Computed values

uncovered monoclinic HfO2 (-111), etch step CCl4(g) → CCl3 (near the surface, with no covalent bond to it) + Cl (on 1 Hf), where the CCl3 is held as a cation (CCl4 breaking its C-Cl bond), 1.31 nm² supercell by transition-state theory on rev-vdW-DF2//r²SCAN+rVV10 (remark: not checked against measurements; the saddle may be that of another motion) => log10 of the rate of crossing the barrier in s⁻¹ (from the gas at 1 Torr, per free site, 25 °C) -4.5, log10 of the rate of crossing the barrier in s⁻¹ (from the gas at 1 Torr, per free site, 250 °C) -1.9, log10 of the rate of crossing the barrier in s⁻¹ (from the gas at 1 Torr, per free site, 600 °C) -0.3, log10 of the rate constant of crossing the barrier in s⁻¹ (from the adsorbed state, 25 °C) -3.2, log10 of the rate constant of crossing the barrier in s⁻¹ (from the adsorbed state, 250 °C) 3.7, log10 of the rate constant of crossing the barrier in s⁻¹ (from the adsorbed state, 600 °C) 7.3
La2O3(0001) (hexagonal phase, clean surface), O atom (in C2H3O2; bonded to C, and to 2 La of the surface; one of 2 alike) of reacted acetic acid (split into C2H3O2 (on La) and H (on O)), surface coverage 0.83 nm⁻² by HSE06 ΔSCF on r²SCAN+rVV10 geometries (remark: its lab check passed, but had no case like this; other products may be lower; a little less sure, as it converged slowly) => core-level O 1s binding energy (from the vacuum level of the adsorbate-free surface, calibrated to one measured line) 536.31 eV
gas-phase ion-pair dissociation e⁻ + SnF3Cl → SnF3⁺ + Cl⁻ + e⁻ by ωB97M-V//ωB97X-D3(BJ) (remark: not checked against measurements) => thermochemical threshold energy at 0 K 10.11 eV
W in #229, strained along the (110) plane normal, no lateral cell relaxation by r2SCAN => lowest phonon frequency (over a small supercell's wavevectors without the translations, negative if imaginary, at 15% tensile strain) 1.99 THz, lowest phonon frequency (over a small supercell's wavevectors without the translations, negative if imaginary, at 21% tensile strain) 0.69 THz